Calculated properties

When a B-on-Hf substitution in HfZrO4 (HZO) in P21, #4 (ordered phase of the alloy) is calculated with r²SCAN with HSE06 band edges (remark: a further charge may be stable; this method missed its lab check), the lowest stable defect charge state is -1 e.

When Sc on La's site in hexagonal La2O3 in P-3m1 is calculated with HSE06, the lowest stable defect charge state is -2 e.

When a Pt-on-W substitution in 2H-tungsten diselenide is calculated with HSE06 (remark: a charge may not be stable), the lowest stable defect charge state is -2 e.

When a Gd-on-C substitution in 4H-silicon carbide in P63mc, #186 (2a site, CN = 4 (Si), d_avg = 1.89 Å) is calculated with DD-RSH-CAM (remark: a further charge may be stable; this method missed its lab check), the lowest stable defect charge state is -1 e.

We ran HSE06 on a W-on-B substitution in h-boron nitride in P63/mmc, #194 (remark: a charge may not be stable) and found that its lowest stable defect charge state is -2 e.

When vanadium (V, which isn't a vacancy) on Si's site in Si2ON2 in Cmc21 is calculated with r²SCAN with HSE06 band edges (remark: a further charge may be stable; a charge may not be stable; the carriers may be the host's own; this method missed its lab check), the lowest stable defect charge state is -2 e.

When Ir on Al's site in CuAu-ordered GaAlAs2 in P-4m2 (an ordered alloy) is calculated with r²SCAN with HSE06 band edges (remark: a charge may not be stable), the lowest stable defect charge state is -2 e.

We ran r²SCAN with HSE06 band edges on an interstitial Pt atom in α-silicon nitride (remark: a lower state may be missing; a charge may not be stable; a further charge may be stable; the carriers may be the host's own) and found that its lowest stable defect charge state is -4 e.